Computed values

(101) surface of α-cristobalite SiO2 with 4.9 Q³ silanols/nm², band of the O-H stretch of hydrogen-bonded OH bonded to Si (one mode per cell) at the reacting site after the step Hf-O-H* + SiMe3(NMe2) → Hf-O-SiMe3* + HNMe2 (earlier: HfCl4 binds at O-H and loses Cl as HCl, then H2O replaces the grafted group's Cl with OH, releasing HCl (three times)), supercell cross-section 1.6 nm² by PBEsol (remark: such values missed their lab check in r2SCAN+rVV10; another conformer than in r2SCAN+rVV10; the product may have lower forms) → harmonic wavenumber 3041 cm-1